Computed values

single Mo adatom on the Cu(100) surface alloy with 25 at.% In in the outermost layer
functional: transition-state theory on RPBE with r2SCAN+rVV10's prefactor
remark: not checked against measurements; the adatom is metastable, as it's lower once it enters or rearranges the surface; the adatom is partly embedded, or the surface buckles under it; functionals disagree on its spin; the added element's arrangement is assumed
per-path rate constant for hopping in the lowest-barrier direction at 25 °C: 3.8e+06 s⁻¹
per-path rate constant for hopping in the lowest-barrier direction at 100 °C: 5.5e+07 s⁻¹
per-path rate constant for hopping in the lowest-barrier direction at 250 °C: 1.1e+09 s⁻¹
per-path rate constant for hopping in the lowest-barrier direction at 400 °C: 6.1e+09 s⁻¹